Compound & Space group & Theory & Result \\
\hline
V$_4$W & I4/m & PET-OMat-S (machine-learned potential) & Hill shear modulus 29.40 GPa; Young's modulus (Voigt–Reuss–Hill average) 83.82 GPa; stiffness matrix element C11 237.3 GPa; stiffness matrix element C12 176.5 GPa; stiffness matrix element C13 148.9 GPa; stiffness matrix element C33 269.2 GPa \\
YHfP$_2$ & R-3m & GGA-PBEsol & lowest Γ-point phonon frequency excluding acoustic modes (imaginary reported as negative) 128.9 cm^-1; ab-plane electron-phonon resistivity at 300 K 17.70 μΩ·cm; phonon-limited resistivity along the c axis at 300 K 17.98 μΩ·cm; electron-phonon coupling constant λ 0.372; electronic mean free path ℓ at 300 K 7.993 nm \\
WCo$_2$Ni & P4/mmm & GGA-PBEsol & formation energy -0.1 eV/atom \\
YRu$_2$P$_2$ & I4/mmm & HSE06 & V/N 15 Å3/atom \\